Calculated properties

adsorbate-free W (110) facet, O atom (in C5H7CuO2; bonded to C and Cu, and to W of the surface) of the adsorbed product of the step Cu(acac)2 → Cu(acac)* + acac*, adsorption density 0.88 nm⁻²; RPBE ΔSCF on r2SCAN+rVV10 geometries (remark: its lab check passed, but had no case like this; the product may have lower forms); O 1s BE (vs. E$_{F}$, one-point calibration to experiment): 530.84 eV
unsupported (110) nanosheet comprising 6 cationic layers of t-ZrO$_{2}$ (P42/nmc), Miller indices referred to a 3.6 × 3.6 × 5.2 Å cell, NH substituted for O, 1 per 26 Å² surface cell on each side; HSE06 on r2SCAN+rVV10 geometries (remark: not checked against measurements; the bare film is only metastable; it may have no barrier to the lower form; only metastable); substitution energy relative to the clean slab, per O replaced by NH, with NH$_{3}$ as reactant and H$_{2}$O as by-product (negative if exothermic): 0.928 eV
self-trapped holes (a peroxide at charge +2) in amorphous InGaZnO4 (cooled at 270 K/ps), Fermi level set to the conduction-band minimum, against the perfect film; DD-PBE0 (remark: a learned potential made the glass; not checked against measurements, and a related check on crystals missed); σ(E$_{form}$) across sites, E$_{F}$ = E$_{VBM}$, charge +2: 0.39 eV
clean Ge(001)-2×1, band of the Ge-B stretch of BH2 bonded to two Ge (the lower in wavenumber of 2 such; one mode per cell) at the reacting site after the step BH3(g) → BH2* + H* (at the two atoms of one dimer (bare Ge and bare Ge)), 2.6 nm² cell; GGA-PBEsol (remark: not checked against measurements; other bonds also changed, which the equation doesn't show; the product may have lower forms); absolute IR intensity A per cell (E-field perpendicular to the surface): 0.4 km/mol